{"compound": "Mg4ZnO5", "space_group": "C2/m", "method": "r2SCAN+rVV10", "lattice thermal conductivity along a at 300 K by the Boltzmann equation in r2SCAN [W/(m K)]": 16.85, "lattice thermal conductivity along b at 300 K by the Boltzmann equation in r2SCAN [W/(m K)]": 22.99, "lattice thermal conductivity along c at 300 K by the Boltzmann equation in r2SCAN [W/(m K)]": 15.04, "free path beyond which half of the heat is carried at 300 K by the Boltzmann equation in r2SCAN [nm]": 57.0, "mean lattice thermal conductivity with one isotope of each element at 300 K by the Boltzmann equation in r2SCAN [W/(m K)]": 18.30, "share of the heat-carrying phonons' scattering that is by four-phonon collisions at 300 K by the Boltzmann equation in r2SCAN [%]": 7.4}
{"compound": "Cu₂Al₂TeSe₃", "space_group": "#5", "method": "DFT-r2SCAN", "lattice thermal conductivity along a at 300 K by the Boltzmann equation in r2SCAN [W/(m K)]": 6.11, "lattice thermal conductivity along b at 300 K by the Boltzmann equation in r2SCAN [W/(m K)]": 5.44, "lattice thermal conductivity along c at 300 K by the Boltzmann equation in r2SCAN [W/(m K)]": 5.81, "free path beyond which half of the heat is carried at 300 K by the Boltzmann equation in r2SCAN [nm]": 151.8, "mean lattice thermal conductivity with one isotope of each element at 300 K by the Boltzmann equation in r2SCAN [W/(m K)]": 5.80, "share of the heat-carrying phonons' scattering that is by four-phonon collisions at 300 K by the Boltzmann equation in r2SCAN [%]": 13.5}
{"compound": "Cu₂ZnSiTe₄", "space_group": "#121", "method": "r2SCAN+rVV10", "lattice thermal conductivity along a at 300 K by the Boltzmann equation in r2SCAN [W/(m K)]": 10.02, "lattice thermal conductivity along b at 300 K by the Boltzmann equation in r2SCAN [W/(m K)]": 10.02, "lattice thermal conductivity along c at 300 K by the Boltzmann equation in r2SCAN [W/(m K)]": 8.03, "free path beyond which half of the heat is carried at 300 K by the Boltzmann equation in r2SCAN [nm]": 150.0, "mean lattice thermal conductivity with one isotope of each element at 300 K by the Boltzmann equation in r2SCAN [W/(m K)]": 9.60, "share of the heat-carrying phonons' scattering that is by four-phonon collisions at 300 K by the Boltzmann equation in r2SCAN [%]": 16.6}
{"compound": "Sc₄Zr₃O₁₂", "space_group": "#2", "method": "DFT-r2SCAN", "lattice thermal conductivity along a at 300 K by the Boltzmann equation in r2SCAN [W/(m K)]": 4.01, "lattice thermal conductivity along b at 300 K by the Boltzmann equation in r2SCAN [W/(m K)]": 4.00, "lattice thermal conductivity along c at 300 K by the Boltzmann equation in r2SCAN [W/(m K)]": 3.75, "free path beyond which half of the heat is carried at 300 K by the Boltzmann equation in r2SCAN [nm]": 27.4, "mean lattice thermal conductivity with one isotope of each element at 300 K by the Boltzmann equation in r2SCAN [W/(m K)]": 4.03, "share of the heat-carrying phonons' scattering that is by four-phonon collisions at 300 K by the Boltzmann equation in r2SCAN [%]": 15.1}
{"compound": "Mg₄CdS₅", "space_group": "#119", "method": "DFT-r2SCAN", "lattice thermal conductivity along a at 300 K by the Boltzmann equation in r2SCAN [W/(m K)]": 15.20, "lattice thermal conductivity along b at 300 K by the Boltzmann equation in r2SCAN [W/(m K)]": 15.20, "lattice thermal conductivity along c at 300 K by the Boltzmann equation in r2SCAN [W/(m K)]": 5.96, "free path beyond which half of the heat is carried at 300 K by the Boltzmann equation in r2SCAN [nm]": 37.5, "mean lattice thermal conductivity with one isotope of each element at 300 K by the Boltzmann equation in r2SCAN [W/(m K)]": 12.62, "share of the heat-carrying phonons' scattering that is by four-phonon collisions at 300 K by the Boltzmann equation in r2SCAN [%]": 12.2}
{"compound": "GeS₂", "space_group": "#72", "method": "r2SCAN+rVV10", "lattice thermal conductivity along a at 300 K by the Boltzmann equation in r2SCAN [W/(m K)]": 0.85, "lattice thermal conductivity along b at 300 K by the Boltzmann equation in r2SCAN [W/(m K)]": 1.06, "lattice thermal conductivity along c at 300 K by the Boltzmann equation in r2SCAN [W/(m K)]": 18.79, "free path beyond which half of the heat is carried at 300 K by the Boltzmann equation in r2SCAN [nm]": 23.6, "mean lattice thermal conductivity with one isotope of each element at 300 K by the Boltzmann equation in r2SCAN [W/(m K)]": 7.20, "share of the heat-carrying phonons' scattering that is by four-phonon collisions at 300 K by the Boltzmann equation in r2SCAN [%]": 21.6}
{"compound": "Cd₄Ge₂O₇(O₃)", "space_group": "#44", "method": "DFT-r2SCAN", "lattice thermal conductivity along a at 300 K by the Boltzmann equation in r2SCAN [W/(m K)]": 1.04, "lattice thermal conductivity along b at 300 K by the Boltzmann equation in r2SCAN [W/(m K)]": 1.03, "lattice thermal conductivity along c at 300 K by the Boltzmann equation in r2SCAN [W/(m K)]": 1.22, "free path beyond which half of the heat is carried at 300 K by the Boltzmann equation in r2SCAN [nm]": 20.9, "mean lattice thermal conductivity with one isotope of each element at 300 K by the Boltzmann equation in r2SCAN [W/(m K)]": 1.10, "share of the heat-carrying phonons' scattering that is by four-phonon collisions at 300 K by the Boltzmann equation in r2SCAN [%]": 35.8}
{"compound": "Na2ZnPtO4", "space_group": "P2/m", "method": "DFT-r2SCAN", "lattice thermal conductivity along a at 300 K by the Boltzmann equation in r2SCAN [W/(m K)]": 6.52, "lattice thermal conductivity along b at 300 K by the Boltzmann equation in r2SCAN [W/(m K)]": 15.24, "lattice thermal conductivity along c at 300 K by the Boltzmann equation in r2SCAN [W/(m K)]": 4.74, "free path beyond which half of the heat is carried at 300 K by the Boltzmann equation in r2SCAN [nm]": 21.5, "mean lattice thermal conductivity with one isotope of each element at 300 K by the Boltzmann equation in r2SCAN [W/(m K)]": 8.87, "share of the heat-carrying phonons' scattering that is by four-phonon collisions at 300 K by the Boltzmann equation in r2SCAN [%]": 10.0}
{"compound": "MgIn₂Te₄", "space_group": "#82", "method": "DFT-r2SCAN", "lattice thermal conductivity along a at 300 K by the Boltzmann equation in r2SCAN [W/(m K)]": 2.77, "lattice thermal conductivity along b at 300 K by the Boltzmann equation in r2SCAN [W/(m K)]": 2.77, "lattice thermal conductivity along c at 300 K by the Boltzmann equation in r2SCAN [W/(m K)]": 3.61, "free path beyond which half of the heat is carried at 300 K by the Boltzmann equation in r2SCAN [nm]": 74.9, "mean lattice thermal conductivity with one isotope of each element at 300 K by the Boltzmann equation in r2SCAN [W/(m K)]": 3.10, "share of the heat-carrying phonons' scattering that is by four-phonon collisions at 300 K by the Boltzmann equation in r2SCAN [%]": 11.0}
{"compound": "La₂TeS₂", "space_group": "#164", "method": "DFT-r2SCAN", "lattice thermal conductivity along a at 300 K by the Boltzmann equation in r2SCAN [W/(m K)]": 4.07, "lattice thermal conductivity along b at 300 K by the Boltzmann equation in r2SCAN [W/(m K)]": 4.07, "lattice thermal conductivity along c at 300 K by the Boltzmann equation in r2SCAN [W/(m K)]": 4.46, "free path beyond which half of the heat is carried at 300 K by the Boltzmann equation in r2SCAN [nm]": 29.7, "mean lattice thermal conductivity with one isotope of each element at 300 K by the Boltzmann equation in r2SCAN [W/(m K)]": 4.25, "share of the heat-carrying phonons' scattering that is by four-phonon collisions at 300 K by the Boltzmann equation in r2SCAN [%]": 9.3}
{"compound": "CuAlP2Se6", "space_group": "R3", "method": "r2SCAN+rVV10", "lattice thermal conductivity along a at 300 K by the Boltzmann equation in r2SCAN [W/(m K)]": 2.74, "lattice thermal conductivity along b at 300 K by the Boltzmann equation in r2SCAN [W/(m K)]": 2.74, "lattice thermal conductivity along c at 300 K by the Boltzmann equation in r2SCAN [W/(m K)]": 0.69, "free path beyond which half of the heat is carried at 300 K by the Boltzmann equation in r2SCAN [nm]": 41.0, "mean lattice thermal conductivity with one isotope of each element at 300 K by the Boltzmann equation in r2SCAN [W/(m K)]": 2.08, "share of the heat-carrying phonons' scattering that is by four-phonon collisions at 300 K by the Boltzmann equation in r2SCAN [%]": 14.8}
{"compound": "Rb₂SiAs₂", "space_group": "#72", "method": "r2SCAN+rVV10", "lattice thermal conductivity along a at 300 K by the Boltzmann equation in r2SCAN [W/(m K)]": 0.99, "lattice thermal conductivity along b at 300 K by the Boltzmann equation in r2SCAN [W/(m K)]": 0.80, "lattice thermal conductivity along c at 300 K by the Boltzmann equation in r2SCAN [W/(m K)]": 2.60, "free path beyond which half of the heat is carried at 300 K by the Boltzmann equation in r2SCAN [nm]": 18.1, "mean lattice thermal conductivity with one isotope of each element at 300 K by the Boltzmann equation in r2SCAN [W/(m K)]": 1.47, "share of the heat-carrying phonons' scattering that is by four-phonon collisions at 300 K by the Boltzmann equation in r2SCAN [%]": 9.5}
{"compound": "rock salt SrTe", "space_group": "#225", "method": "DFT-r2SCAN", "lattice thermal conductivity along a at 300 K by the Boltzmann equation in r2SCAN [W/(m K)]": 9.94, "lattice thermal conductivity along b at 300 K by the Boltzmann equation in r2SCAN [W/(m K)]": 9.94, "lattice thermal conductivity along c at 300 K by the Boltzmann equation in r2SCAN [W/(m K)]": 9.94, "free path beyond which half of the heat is carried at 300 K by the Boltzmann equation in r2SCAN [nm]": 33.2, "mean lattice thermal conductivity with one isotope of each element at 300 K by the Boltzmann equation in r2SCAN [W/(m K)]": 10.31, "share of the heat-carrying phonons' scattering that is by four-phonon collisions at 300 K by the Boltzmann equation in r2SCAN [%]": 17.4}
{"compound": "TlY₅Te₅", "space_group": "#12", "method": "DFT-r2SCAN", "remark": "without scattering by electrons; metallic, and in good metals electrons carry most of the heat; the lattice part leaves out scattering by electrons, so may be too high", "lattice thermal conductivity along a at 300 K by the Boltzmann equation in r2SCAN [W/(m K)]": 4.11, "lattice thermal conductivity along b at 300 K by the Boltzmann equation in r2SCAN [W/(m K)]": 8.20, "lattice thermal conductivity along c at 300 K by the Boltzmann equation in r2SCAN [W/(m K)]": 4.36, "mean lattice thermal conductivity with one isotope of each element at 300 K by the Boltzmann equation in r2SCAN [W/(m K)]": 5.62, "lattice thermal conductivity in r2SCAN at 300 K in the best direction [W/(m K)]": 8.20}
{"compound": "Ga₄GeSb₂Te", "space_group": "#121", "method": "r2SCAN+rVV10", "lattice thermal conductivity along a at 300 K by the Boltzmann equation in r2SCAN [W/(m K)]": 14.04, "lattice thermal conductivity along b at 300 K by the Boltzmann equation in r2SCAN [W/(m K)]": 14.04, "lattice thermal conductivity along c at 300 K by the Boltzmann equation in r2SCAN [W/(m K)]": 12.35, "free path beyond which half of the heat is carried at 300 K by the Boltzmann equation in r2SCAN [nm]": 127.2, "mean lattice thermal conductivity with one isotope of each element at 300 K by the Boltzmann equation in r2SCAN [W/(m K)]": 13.77, "share of the heat-carrying phonons' scattering that is by four-phonon collisions at 300 K by the Boltzmann equation in r2SCAN [%]": 11.3}
{"compound": "wolframite-type MgWO₄", "method": "DFT-r2SCAN", "lattice thermal conductivity along a at 300 K by the Boltzmann equation in r2SCAN [W/(m K)]": 6.90, "lattice thermal conductivity along b at 300 K by the Boltzmann equation in r2SCAN [W/(m K)]": 5.29, "lattice thermal conductivity along c at 300 K by the Boltzmann equation in r2SCAN [W/(m K)]": 10.20, "free path beyond which half of the heat is carried at 300 K by the Boltzmann equation in r2SCAN [nm]": 30.0, "mean lattice thermal conductivity with one isotope of each element at 300 K by the Boltzmann equation in r2SCAN [W/(m K)]": 7.54, "share of the heat-carrying phonons' scattering that is by four-phonon collisions at 300 K by the Boltzmann equation in r2SCAN [%]": 4.0}
{"compound": "Ba₂Ag₂Te₃", "space_group": "#12", "method": "r2SCAN+rVV10", "lattice thermal conductivity along a at 300 K by the Boltzmann equation in r2SCAN [W/(m K)]": 0.49, "lattice thermal conductivity along b at 300 K by the Boltzmann equation in r2SCAN [W/(m K)]": 0.56, "lattice thermal conductivity along c at 300 K by the Boltzmann equation in r2SCAN [W/(m K)]": 0.50, "free path beyond which half of the heat is carried at 300 K by the Boltzmann equation in r2SCAN [nm]": 20.3, "mean lattice thermal conductivity with one isotope of each element at 300 K by the Boltzmann equation in r2SCAN [W/(m K)]": 0.51, "share of the heat-carrying phonons' scattering that is by four-phonon collisions at 300 K by the Boltzmann equation in r2SCAN [%]": 23.3}
{"compound": "chalcopyrite LiInTe2", "space_group": "I-42d", "method": "r2SCAN+rVV10", "lattice thermal conductivity along a at 300 K by the Boltzmann equation in r2SCAN [W/(m K)]": 3.96, "lattice thermal conductivity along b at 300 K by the Boltzmann equation in r2SCAN [W/(m K)]": 3.96, "lattice thermal conductivity along c at 300 K by the Boltzmann equation in r2SCAN [W/(m K)]": 5.25, "free path beyond which half of the heat is carried at 300 K by the Boltzmann equation in r2SCAN [nm]": 110.3, "mean lattice thermal conductivity with one isotope of each element at 300 K by the Boltzmann equation in r2SCAN [W/(m K)]": 4.46, "share of the heat-carrying phonons' scattering that is by four-phonon collisions at 300 K by the Boltzmann equation in r2SCAN [%]": 24.1}
{"compound": "CaSc4Ge3O13", "space_group": "P63", "method": "DFT-r2SCAN", "lattice thermal conductivity along a at 300 K by the Boltzmann equation in r2SCAN [W/(m K)]": 1.85, "lattice thermal conductivity along b at 300 K by the Boltzmann equation in r2SCAN [W/(m K)]": 1.85, "lattice thermal conductivity along c at 300 K by the Boltzmann equation in r2SCAN [W/(m K)]": 3.47, "free path beyond which half of the heat is carried at 300 K by the Boltzmann equation in r2SCAN [nm]": 19.0, "mean lattice thermal conductivity with one isotope of each element at 300 K by the Boltzmann equation in r2SCAN [W/(m K)]": 2.42, "share of the heat-carrying phonons' scattering that is by four-phonon collisions at 300 K by the Boltzmann equation in r2SCAN [%]": 12.0}
{"compound": "Y₂O₂Se", "space_group": "#164", "method": "DFT-r2SCAN", "lattice thermal conductivity along a at 300 K by the Boltzmann equation in r2SCAN [W/(m K)]": 15.75, "lattice thermal conductivity along b at 300 K by the Boltzmann equation in r2SCAN [W/(m K)]": 15.75, "lattice thermal conductivity along c at 300 K by the Boltzmann equation in r2SCAN [W/(m K)]": 13.57, "free path beyond which half of the heat is carried at 300 K by the Boltzmann equation in r2SCAN [nm]": 39.1, "mean lattice thermal conductivity with one isotope of each element at 300 K by the Boltzmann equation in r2SCAN [W/(m K)]": 15.66, "share of the heat-carrying phonons' scattering that is by four-phonon collisions at 300 K by the Boltzmann equation in r2SCAN [%]": 4.9}
{"compound": "Ra₄ZrO₆", "space_group": "#167", "method": "DFT-r2SCAN", "lattice thermal conductivity along a at 300 K by the Boltzmann equation in r2SCAN [W/(m K)]": 1.44, "lattice thermal conductivity along b at 300 K by the Boltzmann equation in r2SCAN [W/(m K)]": 1.44, "lattice thermal conductivity along c at 300 K by the Boltzmann equation in r2SCAN [W/(m K)]": 2.15, "free path beyond which half of the heat is carried at 300 K by the Boltzmann equation in r2SCAN [nm]": 10.1, "mean lattice thermal conductivity with one isotope of each element at 300 K by the Boltzmann equation in r2SCAN [W/(m K)]": 1.68, "share of the heat-carrying phonons' scattering that is by four-phonon collisions at 300 K by the Boltzmann equation in r2SCAN [%]": 9.7}
{"compound": "Cu₂MgSnS₄", "space_group": "#111", "method": "DFT-r2SCAN", "lattice thermal conductivity along a at 300 K by the Boltzmann equation in r2SCAN [W/(m K)]": 6.21, "lattice thermal conductivity along b at 300 K by the Boltzmann equation in r2SCAN [W/(m K)]": 6.21, "lattice thermal conductivity along c at 300 K by the Boltzmann equation in r2SCAN [W/(m K)]": 5.71, "free path beyond which half of the heat is carried at 300 K by the Boltzmann equation in r2SCAN [nm]": 125.1, "mean lattice thermal conductivity with one isotope of each element at 300 K by the Boltzmann equation in r2SCAN [W/(m K)]": 6.10, "share of the heat-carrying phonons' scattering that is by four-phonon collisions at 300 K by the Boltzmann equation in r2SCAN [%]": 16.6}
{"compound": "Ag₂Al₂TeS₃", "space_group": "#5", "method": "DFT-r2SCAN", "lattice thermal conductivity along a at 300 K by the Boltzmann equation in r2SCAN [W/(m K)]": 0.82, "lattice thermal conductivity along b at 300 K by the Boltzmann equation in r2SCAN [W/(m K)]": 0.72, "lattice thermal conductivity along c at 300 K by the Boltzmann equation in r2SCAN [W/(m K)]": 0.83, "free path beyond which half of the heat is carried at 300 K by the Boltzmann equation in r2SCAN [nm]": 9.1, "mean lattice thermal conductivity with one isotope of each element at 300 K by the Boltzmann equation in r2SCAN [W/(m K)]": 0.78, "share of the heat-carrying phonons' scattering that is by four-phonon collisions at 300 K by the Boltzmann equation in r2SCAN [%]": 23.3}
{"compound": "HgZn₃Te₄", "space_group": "#31", "method": "r2SCAN+rVV10", "lattice thermal conductivity along a at 300 K by the Boltzmann equation in r2SCAN [W/(m K)]": 2.48, "lattice thermal conductivity along b at 300 K by the Boltzmann equation in r2SCAN [W/(m K)]": 2.05, "lattice thermal conductivity along c at 300 K by the Boltzmann equation in r2SCAN [W/(m K)]": 2.89, "free path beyond which half of the heat is carried at 300 K by the Boltzmann equation in r2SCAN [nm]": 91.2, "mean lattice thermal conductivity with one isotope of each element at 300 K by the Boltzmann equation in r2SCAN [W/(m K)]": 2.50, "share of the heat-carrying phonons' scattering that is by four-phonon collisions at 300 K by the Boltzmann equation in r2SCAN [%]": 22.5}
{"compound": "Cu2In2TeS3", "space_group": "C2", "method": "DFT-r2SCAN", "lattice thermal conductivity along a at 300 K by the Boltzmann equation in r2SCAN [W/(m K)]": 6.36, "lattice thermal conductivity along b at 300 K by the Boltzmann equation in r2SCAN [W/(m K)]": 5.93, "lattice thermal conductivity along c at 300 K by the Boltzmann equation in r2SCAN [W/(m K)]": 6.59, "free path beyond which half of the heat is carried at 300 K by the Boltzmann equation in r2SCAN [nm]": 138.4, "mean lattice thermal conductivity with one isotope of each element at 300 K by the Boltzmann equation in r2SCAN [W/(m K)]": 6.30, "share of the heat-carrying phonons' scattering that is by four-phonon collisions at 300 K by the Boltzmann equation in r2SCAN [%]": 17.0}
{"compound": "Li₄Ti₅O₁₂", "space_group": "#15", "method": "DFT-r2SCAN", "lattice thermal conductivity along a at 300 K by the Boltzmann equation in r2SCAN [W/(m K)]": 2.36, "lattice thermal conductivity along b at 300 K by the Boltzmann equation in r2SCAN [W/(m K)]": 2.10, "lattice thermal conductivity along c at 300 K by the Boltzmann equation in r2SCAN [W/(m K)]": 1.65, "free path beyond which half of the heat is carried at 300 K by the Boltzmann equation in r2SCAN [nm]": 4.6, "mean lattice thermal conductivity with one isotope of each element at 300 K by the Boltzmann equation in r2SCAN [W/(m K)]": 2.09, "share of the heat-carrying phonons' scattering that is by four-phonon collisions at 300 K by the Boltzmann equation in r2SCAN [%]": 22.5}
{"compound": "wurtzite MnSe", "method": "DFT-r2SCAN", "remark": "without scattering by spins", "lattice thermal conductivity along a at 300 K by the Boltzmann equation in r2SCAN [W/(m K)]": 8.87, "lattice thermal conductivity along b at 300 K by the Boltzmann equation in r2SCAN [W/(m K)]": 8.87, "lattice thermal conductivity along c at 300 K by the Boltzmann equation in r2SCAN [W/(m K)]": 10.28, "mean lattice thermal conductivity with one isotope of each element at 300 K by the Boltzmann equation in r2SCAN [W/(m K)]": 9.48, "lattice thermal conductivity in its best direction at 300 K by the Boltzmann equation in r2SCAN [W/(m K)]": 10.28}
{"compound": "La₃ScO₆", "space_group": "#148", "method": "DFT-r2SCAN", "lattice thermal conductivity along a at 300 K by the Boltzmann equation in r2SCAN [W/(m K)]": 5.58, "lattice thermal conductivity along b at 300 K by the Boltzmann equation in r2SCAN [W/(m K)]": 5.58, "lattice thermal conductivity along c at 300 K by the Boltzmann equation in r2SCAN [W/(m K)]": 4.90, "free path beyond which half of the heat is carried at 300 K by the Boltzmann equation in r2SCAN [nm]": 67.4, "mean lattice thermal conductivity with one isotope of each element at 300 K by the Boltzmann equation in r2SCAN [W/(m K)]": 5.35, "share of the heat-carrying phonons' scattering that is by four-phonon collisions at 300 K by the Boltzmann equation in r2SCAN [%]": 2.7}
{"compound": "BeSnP2", "space_group": "I-42d", "method": "DFT-r2SCAN", "lattice thermal conductivity along a at 300 K by the Boltzmann equation in r2SCAN [W/(m K)]": 36.96, "lattice thermal conductivity along b at 300 K by the Boltzmann equation in r2SCAN [W/(m K)]": 36.96, "lattice thermal conductivity along c at 300 K by the Boltzmann equation in r2SCAN [W/(m K)]": 33.05, "free path beyond which half of the heat is carried at 300 K by the Boltzmann equation in r2SCAN [nm]": 431.2, "mean lattice thermal conductivity with one isotope of each element at 300 K by the Boltzmann equation in r2SCAN [W/(m K)]": 42.21, "share of the heat-carrying phonons' scattering that is by four-phonon collisions at 300 K by the Boltzmann equation in r2SCAN [%]": 6.6}
{"compound": "NbICl₃", "space_group": "#71", "method": "r2SCAN+rVV10", "lattice thermal conductivity along a at 300 K by the Boltzmann equation in r2SCAN [W/(m K)]": 3.64, "lattice thermal conductivity along b at 300 K by the Boltzmann equation in r2SCAN [W/(m K)]": 0.63, "lattice thermal conductivity along c at 300 K by the Boltzmann equation in r2SCAN [W/(m K)]": 0.41, "free path beyond which half of the heat is carried at 300 K by the Boltzmann equation in r2SCAN [nm]": 9.5, "mean lattice thermal conductivity with one isotope of each element at 300 K by the Boltzmann equation in r2SCAN [W/(m K)]": 1.57, "share of the heat-carrying phonons' scattering that is by four-phonon collisions at 300 K by the Boltzmann equation in r2SCAN [%]": 25.8}
{"compound": "Lu₂MoO₆", "space_group": "#15", "method": "DFT-r2SCAN", "lattice thermal conductivity along a at 300 K by the Boltzmann equation in r2SCAN [W/(m K)]": 2.42, "lattice thermal conductivity along b at 300 K by the Boltzmann equation in r2SCAN [W/(m K)]": 2.21, "lattice thermal conductivity along c at 300 K by the Boltzmann equation in r2SCAN [W/(m K)]": 3.03, "free path beyond which half of the heat is carried at 300 K by the Boltzmann equation in r2SCAN [nm]": 18.5, "mean lattice thermal conductivity with one isotope of each element at 300 K by the Boltzmann equation in r2SCAN [W/(m K)]": 2.60, "share of the heat-carrying phonons' scattering that is by four-phonon collisions at 300 K by the Boltzmann equation in r2SCAN [%]": 6.0}
{"compound": "Sr₂Bi₂Te₅", "space_group": "#164", "method": "r2SCAN+rVV10", "lattice thermal conductivity along a at 300 K by the Boltzmann equation in r2SCAN [W/(m K)]": 2.15, "lattice thermal conductivity along b at 300 K by the Boltzmann equation in r2SCAN [W/(m K)]": 2.15, "lattice thermal conductivity along c at 300 K by the Boltzmann equation in r2SCAN [W/(m K)]": 0.80, "free path beyond which half of the heat is carried at 300 K by the Boltzmann equation in r2SCAN [nm]": 20.1, "mean lattice thermal conductivity with one isotope of each element at 300 K by the Boltzmann equation in r2SCAN [W/(m K)]": 1.71, "share of the heat-carrying phonons' scattering that is by four-phonon collisions at 300 K by the Boltzmann equation in r2SCAN [%]": 8.5}